Calculated properties

DFT-r2SCAN predicts that monoclinic ordered In0.875Al0.125N (Pm) (biaxially strained by -0.5% in the (001) plane) has a volume of 14.8 Å³ per atom.